Computed values

## tetragonal Ba₂AgAu₃Zn₄ (112) surface (space group P4̄m2, No. 115), terminated by AuZn over Ba₂AgAuZn₂
r²SCAN results
work function φ: 3.08 eV

## SrPdAu4 (space group P-6m2), (10-10) surface, ending in half a plane of Au over SrAu
r²SCAN results
work function φ: 3.88 eV

## hexagonal Th₇Ir₃ (101̄1) surface (space group P6₃mc, No. 186), terminated by Ir over 3 Th and 2 Th
r²SCAN results
work function φ: 3.17 eV

## 9M-BaIrO₃ (201̄) surface, terminated by O (out of BaO₃) over Ba, O (out of BaO) and IrO₂
r²SCAN results
work function φ: 3.95 eV

## orthorhombic YNiGe₃ (010) surface (space group Cmmm, No. 65), terminated by 2 Ge over Ni
r²SCAN results
work function φ: 5.26 eV

## Ag2Te2O7 (space group Imma), (101) surface, ending in 2 O over 2 O and AgTe3
r²SCAN results
work function φ: 6.05 eV

## EuAg5 (space group P6/mmm), (0001) surface, ending in EuAg2 over 3 Ag
r²SCAN results
work function φ: 3.80 eV

## tetragonal CeAu₄Cd₂ (100) surface (space group I4/mmm, No. 139), terminated by a half layer of CeCd₂ over 2 Au
r²SCAN results
work function φ: 3.24 eV

## tetragonal GdCoC (101) surface (space group P4₂/mmc, No. 131), terminated by a half layer of Co over Gd
r²SCAN results
work function φ: 2.90 eV

## tetragonal Sc₃Ag₄ (101) surface (space group I4/mmm, No. 139), terminated by Sc over Ag and Sc
r²SCAN results
work function φ: 3.31 eV

## Ag3PdF8 (space group R-3m), (10-11) surface, ending in F over 2 Ag
r²SCAN results
work function φ: 6.53 eV

## tetragonal HfNi₂Pt (100) surface (space group P4/mmm, No. 123), terminated by HfNi over NiPt
r²SCAN results
work function φ: 4.26 eV

## Ca2Zn6Ga (space group P-3m1), (10-11) surface, ending in Ca over Zn
r²SCAN results
work function φ: 2.67 eV

## tetragonal SrPd₂Si₂ (101) surface (space group I4/mmm, No. 139), terminated by Sr over Pd
r²SCAN results
work function φ: 1.87 eV

## tetragonal Li₂LaTa₂O₇ (103) surface (space group I4/mmm, No. 139), terminated by O over Li, O and TaO
r²SCAN results
work function φ: 2.63 eV

## orthorhombic Ti₃GaN (001) surface (space group Cmcm, No. 63), terminated by TiGa over Ti
r²SCAN results
work function φ: 4.18 eV